1. W4O7 (Fd-3m): r²SCAN+U B0 264 GPa
2. KCaWReO8 (I-4, No. 82), temperature: 300: Boltzmann equation in PET-MAD, on a structure that the potential relaxed and DFT didn't mean phonon thermal conductivity κph at 300 K from the Peierls-Boltzmann equation with a learned interatomic potential 0.82 W m⁻¹ K⁻¹, average isotopically pure lattice thermal conductivity at 300 K (BTE, machine-learning potential) 0.83 W m⁻¹ K⁻¹, average phonon linewidth-to-frequency ratio at 300 K from the Boltzmann transport equation with a machine-learned interatomic potential 6.13 %, coherence fraction κC/κL at 300 K (MLIP, BTE) 50.70 %, four-phonon scattering fraction for heat-carrying phonons at 300 K (BTE, MLIP) 14.0 %, phonon mean free path at which the normalized cumulative κL reaches 0.5 (BTE with an MLFF, T = 300 K) 5.0 nm
3. K2ZnV2O7 (P4_2/mnm, No. 136): r²SCAN+U shear modulus μ 18 GPa, Young's modulus E 47 GPa
4. DyPdAgZn(210) slab (F-43m, No. 216): GGA-PBEsol γ_surf 1.1 J/m²
5. Cu3TiTa3O11 (C2, No. 5), temperature: 300: Boltzmann equation in r²SCAN BTE-calculated mean phonon thermal conductivity κph at 300 K using the r²SCAN functional 1.79 W m⁻¹ K⁻¹, average relative linewidth ⟨Γ/ω⟩ at 300 K from the r2SCAN phonon Boltzmann equation 3.84 %, off-diagonal fraction κOD/κL at 300 K (BTE, r2SCAN) 43.21 %
6. AsTe2 (C2, No. 5): r²SCAN+rVV10 shear modulus μ 20 GPa, Young's modulus E 50 GPa
7. SrGe2O5 (Pnma, No. 62): a photodiode's simulation (drift-diffusion, with HSE06's gap and AMSET on r²SCAN's bands) PD bandwidth 2.71 GHz, bandwidth-efficiency product 2.71 GHz, saturation current density J_sat 187.6 A/cm², QE at 193 nm 100 %
8. Y3Zr9Pt9Au3Sb14As2 (R3, No. 146): r²SCAN B0 118 GPa
9. Cr(SO4)F (C2/c, No. 15): HSE06 calculated energy band gap 4.7 eV
10. CeHfSbO6 (P312, No. 149): HSE06 heat of formation -2.8 eV atom⁻¹
11. Pb4HfS6(21-31) slab (R-3c, No. 167): r²SCAN+rVV10 (remark: perhaps lowered by a distortion) γ_surf 0.4 J/m²
12. Ba2Pd (P42/mnm): r²SCAN, from the optical spectrum ωp,intra 1.81 eV
13. TiTaB2 (Pmmm, No. 47): Meep, on r²SCAN dense-line contrast of the mask 95.2 %, mask ΔBF between two pitches 5.9 nm
14. Hg(NH2)Br (Pmma): rev-vdW-DF2 average volume per atom 17 Å3/atom
15. Be2CrTe3 (P42/mmc): r²SCAN mass density 4.98 g cm⁻³, energy above the convex hull of competing phases 88 meV per atom, cohesive energy Ec 3.35 eV atom⁻¹
16. Pt2ThSe4 (P4/mnc): r²SCAN shear modulus μ 33 GPa, Young's modulus E 86 GPa
17. W5B4C3 (P-6m2, No. 187): LDA TDDFT reflectance at 58.4 nm 40.7 %, TDDFT reflectance at 30.4 nm 0.58 %, TD-DFT optical penetration depth δp at λ = 58.4 nm 5.5 nm, TD-DFT optical penetration depth δp at λ = 30.4 nm 19.0 nm
18. Pb2ZrO6 (Cmmm, No. 65): HSE06 magnetic moment 0.0 μB/atom
19. Y9Sn4Se10 (Cm, No. 8): r²SCAN heat of formation -1.7 eV atom⁻¹
20. ordered Ga0.2Al0.8 (I4/m, No. 87): r²SCAN average volume per atom 16 Å3/atom
21. MgS (F-43m), temperature: 300: HSE06 κph at 300 K along the most thermally conductive direction, from the BTE at the HSE06 level 42.34 W m⁻¹ K⁻¹, direction-averaged LTC in the isotopically pure limit at 300 K (phonon BTE at the HSE06 level) 44.90 W m⁻¹ K⁻¹, Γ_4ph/Γ_total of heat-carrying modes (300 K, BTE, HSE06) 11.8 %, phonon MFP at 50% of cumulative κL at 300 K from the HSE06 Boltzmann transport equation 65.1 nm, HSE06 lattice thermal conductivity in the a direction at 300 K from the phonon BTE 42.34 W m⁻¹ K⁻¹, phononic thermal conductivity κph parallel to the crystallographic b axis at 300 K from the BTE at the HSE06 level 42.34 W m⁻¹ K⁻¹
22. Bi2Sb2Te(01-18) slab (R-3m, No. 166): r²SCAN+rVV10 (remark: perhaps lowered by a distortion) γ_surf 0.3 J/m²
23. wurtzite aluminium antimonide: Meep, on r²SCAN with the gap of HSE06 WGP extinction ratio at 365 nm 32.0 dB, TM transmittance of the wire-grid polarizer at 365 nm 44 %
24. Mn2Co4AlSn (R-3m): r²SCAN heat of formation -0.2 eV atom⁻¹